Calculated properties

orthorhombic CaHfO3 in Pnma (gap: HSE06, wavelength: 257, thickness: 500) was studied in r²SCAN with independent particles and HSE06's gap, where its polarization-dependent absorption edge shift equals 0.12 eV, its absorption coefficient at 257 nm equals 0.00 per μm, its photovoltaic efficiency limit for an absorber thickness of 500 nm equals 0.0 %, its electronic contribution to the relative permittivity at the independent-particle level equals 3.82 and its Abbe number (νd) equals 45.2.
InMg2AgTe4 in #121 (gap: HSE06, wavelength: 589, thickness: 500) was studied in r²SCAN+rVV10 with independent particles and HSE06's gap, where its polarization-dependent absorption edge shift equals 0.01 eV, its absorption coefficient at 589 nm equals 1.54 per μm, its photovoltaic efficiency limit for an absorber thickness of 500 nm equals 20.5 % and its electronic contribution to the relative permittivity at the independent-particle level equals 6.59.
Within r²SCAN+U with independent particles and HSE06's gap, MoYO3 in #62 (gap: HSE06, wavelength: 589, thickness: 500) is found to have a polarization-dependent absorption edge shift of 0.07 eV, an absorption coefficient at 589 nm of 0.00 per μm, a photovoltaic efficiency limit for an absorber thickness of 500 nm of 3.6 %, an electronic contribution to the relative permittivity at the independent-particle level of 5.12 and an Abbe number (νd) of 16.4.
CdBa2S3 in #62 (gap: G0W0, wavelength: 589, thickness: 500) was studied in r²SCAN with independent particles and G0W0's gap, where its polarization-dependent absorption edge shift equals 0.19 eV, its absorption coefficient at 589 nm equals 0.00 per μm, its photovoltaic efficiency limit for an absorber thickness of 500 nm equals 0.2 %, its electronic contribution to the relative permittivity at the independent-particle level equals 4.73 and its Abbe number (νd) equals 20.4.